{"formula": "α-cristobalite SiO2(101) with 4.9 single silanols per nm²", "case": "band of the O-H stretch of hydrogen-bonded OH bonded to Si (2 modes per cell) at the reacting site before the step Hf-O-H* + GaMe3 → Hf-O-GaMe2* + CH4 (earlier: HfCl4 binds at O-H and loses Cl as HCl, then H2O replaces the grafted group's Cl with OH, releasing HCl (three times)), 1.6 nm² cell", "xc": "r2SCAN+rVV10", "remark": "such values missed their lab check in r2SCAN+rVV10; rough for a hydrogen-bonded group", "Morse-estimated fundamental ν01 [cm⁻¹]": 3072}
{"formula": "hydroxylated (0001) surface of α-Al2O3 at a bridging OH coverage of 15.3 nm⁻²", "case": "band of the O-H stretch of hydrogen-bonded OH bonded to two Al (mixed with the O-H stretch of weakly hydrogen-bonded OH bonded to two Al; one mode per cell) at the reacting site after the step O-H* + SiH2Cl2 → O-SiH2Cl* + HCl, cell covering 1.4 square nanometres", "xc": "r2SCAN+rVV10", "remark": "such values missed their lab check in r2SCAN+rVV10; the product may have lower forms; rough for a hydrogen-bonded group", "Morse-estimated fundamental ν01 [cm⁻¹]": 3590}
{"formula": "amorphous InGaZnO4 slab bearing 6.9 OH per square nanometer of surface", "case": "band of the O-H stretch of hydrogen-bonded OH bonded to Ga (one mode per cell) at the reacting site after the step O-SnMe3* + H2O → O-SnMe2(OH)* + CH4 (earlier: SnMe4 binds at O-H and loses Me as CH4), cell covering 1.2 square nanometres", "xc": "r2SCAN+rVV10", "remark": "such values missed their lab check in r2SCAN+rVV10; one small patch, and a learned potential made the glass; the product may have lower forms; rough for a hydrogen-bonded group", "Morse-estimated fundamental ν01 [cm⁻¹]": 3258}